Simulation summary

- polar orthorhombic (Pca21) HfO2 with La on 6.25% of the cation sites and Ta on 6.25% of the cation sites, film orientation (001), biaxial strain +2%, one Hf28La2Ta2O64 SQS, switching path: uniform, via Pbcm, oxygen through the cation planes: DFT (PBEsol) (remark: the same calculation in r2SCAN+rVV10 missed its lab check; real films switch at far lower fields) homogeneous-switching coercive field from the path's steepest slope, forward 16.8 MV/cm, intrinsic switching field from the maximum slope of the energy path, backward 17.0 MV/cm
- hydroxylated β-Ga2O3(010) at a terminal OH coverage of 5.8 nm⁻² and a bridging OH coverage of 5.8 nm⁻², surface Ga atom (bonded to 5 O, and to Cl of the adsorbate; 1.8 Å below the adsorbate-free surface's top heavy atom) beside reacted SiMe3Cl (split into C3H9Si (on O) and Cl (on Ga)), surface concentration Γ = 0.73 nm⁻²: HSE06 ΔSCF on r2SCAN+rVV10 geometries (remark: its lab check passed, but had no case like this; other products may be lower) Ga 2p3/2 chemical shift referenced to the substrate's own Ga 2p3/2 line 0.02 eV